- bare RuAl(110), surface Ru atom (bonded to 6 Al and 4 Ru, and to S of the adsorbate; 0.2 Å above the adsorbate-free surface's top heavy atom; one of 2 alike) beside reacted SF4 (split into FS (on Ru), F (on Al) and 2 × F (on Al and Ru)), coverage 1.00 per nm²: r2SCAN on r2SCAN+rVV10 geometries (remark: other products may be lower) net Bader charge of the ruthenium atom in the ground state -1.12 e, Bader charge on Ru in the core-hole state, including the charge of the hole -1.10 e
- amorphous multicomponent oxide with In, Ga and Zn cations in a mole ratio of 5:1:3, O atom (bonded to 1 In, 1 Ga and 2 Zn; 2.55 Å from the defect) at an O vacancy holding one H (charge +1; as H on metal; the missing O was bonded to 3 In and 1 Ga; nearest metals Ga at 1.8 Å, In at 2.2 Å, In at 2.3 Å, In at 2.3 Å and In at 3.4 Å): r2SCAN meta-GGA (remark: such values missed their lab check; a learned potential made the glass) ¹⁷O NMR quadrupolar coupling parameter C_Q 2.78 MHz, electric-field-gradient (EFG) asymmetry η 0.67
- AlN [P6<sub>3</sub>mc, no. 186], ordered alloy with B substituting for 1 of 2 Al atoms, wurtzite phase, neutral AlBN<sub>2</sub> cell with P3m1 symmetry, B ordered in complete (0001) layers, under uniaxial tensile stress along [0001]: r2SCAN meta-GGA (remark: not checked against measurements; earlier instabilities weren't tested) ideal strength in tension (first peak of the true stress vs. strain curve) 57.1 GPa, engineering strain corresponding to the ideal tensile strength 15 %, ideal tensile strength change (σ<sub>alloy</sub> − σ<sub>host</sub>)/σ<sub>host</sub> 33.6 %
- reaction WS<sub>3</sub>(g) + e⁻ → WS<sub>2</sub>⁻(g) + S(g): ωB97M-V//ωB97X-D3(BJ) (remark: not checked against measurements) thermodynamic threshold (T = 0 K) 2.01 eV
- cassiterite (SnO<sub>2</sub>), boron interstitial migration, path: the lowest for long-range travel along one line, charge +3: DFT (PBEsol) (remark: not checked against measurements) migration barrier 0.98 eV, volume of migration, defined as +∂E<sub>m</sub>/∂p 1.1 Å3, dE_m/dε for in-plane biaxial strain, (001) plane (ε > 0 in tension) -60 meV/%, (∂E<sub>m</sub>/∂ε)_min over orientations, uniaxial stress along [100], tension positive -45 meV/%, maximum strain derivative of the migration barrier over orientations, uniaxial stress along [100] (tensile strain positive) 21 meV/%
- bare (010) surface of NiSi (space group Pnma, b < a and b < c), surface Ni atom (bonded to 4 Si, and to 2 C of the adsorbate; 0.2 Å above the adsorbate-free surface's top heavy atom) beside intact adsorbed MgCp2, adsorbed at an areal density of 0.89/nm²: r2SCAN on r2SCAN+rVV10 geometries (remark: the thin slab distorts; the surface is metastable, as it has a lower form; partly dissociated, with a bond stretched by over 18%; at best metastable, as a reacted form is lower) net Bader charge of the nickel atom in the ground state -0.37 e, Bader charge on Ni in the core-hole state, including the charge of the hole -0.01 e
- alpha-Al<sub>2</sub>O<sub>3</sub>, Ru<sub>i</sub>, total magnetic moment 0 μB for q = +2 and 1 μB for q = +1: r2SCAN meta-GGA (remark: from an extrapolated curve; such barriers missed their lab check, and real ones can be far lower) electron capture barrier E<sub>b</sub> (classical, CCD, initial charge state q = +2) 0.15 eV
- oxygen interstitial in low-density a-InGaZnO<sub>4</sub> with a density of 4.75 g cm⁻³, site forming a peroxide in charge state 0, one O bonded to two Ga (1.90 and 1.95 Å), the other to Zn (2.07 Å) and In (2.33 Å): HISS (remark: a learned potential made the glass; not checked against measurements, and a related check on crystals missed; one site in one model) (0/2-) defect level below the bottom of the conduction band 1.44 eV, (0/2-) defect level above the top of the valence band 2.17 eV
- tetragonal (P42/nmc) ZrO2 with Si on 6.25% of the cation sites, stress-free, one quasi-random Zr30Si2O64 cell: r2SCAN+rVV10 mean Bader charge on Si atoms 3.30 e, mean Bader charge on Zr atoms 2.70 e, mean Bader charge on O atoms -1.37 e
- bare TiN(100), ordered monolayer of the carboxylic acid C3H6O2 (R-COOH → RCOO* + ½ H2, R = ethyl), 4.48 molecules per nm², 2 per cell: rev-vdW-DF2 (remark: this kind of calculation missed its lab check) film thickness from the topmost atom of the uncoated substrate to the topmost atom of the monolayer, ignoring hydrogen 4.8 angstrom
- bare Cu(111) versus amorphous Si<sub>3</sub>N<sub>4</sub> with surface densities of 4.3 nm⁻² NH<sub>2</sub> and 4.3 nm⁻² NH, initial uptake of tetrakis(tert-butoxo)hafnium after the inhibitor pyridine (100 Pa; a layer with a one-molecule gap in each cell wherever it stays), precursor pressure at the surface 10 Pa: transition-state theory on r2SCAN+rVV10 (no better than guessing on published processes) (remark: this method missed its lab check on sticking probabilities; first steps on ideal surfaces, not a film's selectivity; one patch of a glass that a learned potential made; the limits are for a further step that takes 1 s or no time; the slab has a lower form; this approach missed its lab check on selectivity; uptake on Cu(111) is rough) lower bound on log10(r<sub>uptake</sub> on Cu(111) / r<sub>uptake</sub> on Si<sub>3</sub>N<sub>4</sub>) at 350 °C -1.1, log10(uptake rate on Cu(111) / uptake rate on Si<sub>3</sub>N<sub>4</sub>) at 350 °C, upper limit 2.6
- elementary step WBr5* + SiCl3* → WBr4* + SiBrCl3* on Si-terminated tetragonal WSi2(112): harmonic transition-state theory on rev-vdW-DF2 (remark: this method missed its lab check on barriers; further bonds break past the saddle) common logarithm of the rate constant of the forward reaction in s⁻¹ per site, at 200 °C and unit coverages -0.9, common logarithm of the rate constant of the forward reaction in s⁻¹ per site, at 300 °C and unit coverages 1.3, common logarithm of the rate constant of the forward reaction in s⁻¹ per site, at 400 °C and unit coverages 2.9
- amorphous InZnO_x (In/Zn = 1/2), In atom (bonded to 6 O; 3.61 Å from the defect) at an O vacancy holding two H (charge 0; as two H on metals; the missing O was bonded to 4 In; nearest metals In at 2.3 Å, In at 2.6 Å, In at 2.6 Å, In at 2.8 Å and Zn at 3.0 Å): LAK on r2SCAN geometries (remark: such values missed their lab check, which had only other elements; a learned potential made the glass) ¹¹⁵In quadrupolar coupling constant C_Q -222 MHz
- anatase TiO<sub>2</sub> supercell of 8 formula units with 2 Ti replaced by Ga and 1 O vacancy, most stable ordering identified (C2/m), optimized at zero stress, undistorted anatase axes labeled so that a ≤ b: DFT-LDA (remark: the same calculation in PBEsol on the r2SCAN+rVV10 structure missed its lab check; the anatase cell is probably only metastable) ion-clamped dielectric constant in the a direction 5.73, optical dielectric constant along the b axis 5.14, high-frequency dielectric constant along c 5.30
- Al/Zr-terminated L12 Zr3Al(100) with a flat, clean surface, minimal surface repeat unit: r2SCAN meta-GGA percentage change in the first interlayer spacing on relaxation -4.9 %
- Ge_Ti point defect 4.2 Å beneath the Al-terminated (110) surface of γ-TiAl, indices in the basis of the four-atom cell's lattice vectors: BEEF-vdW on rescaled rev-vdW-DF2 geometries (remark: the same calculation in rev-vdW-DF2 missed its lab check on pure metals) substitutional energy of Ge at the Ti site (μ_Ge and μ_Ti from the pure solids) 0.23 eV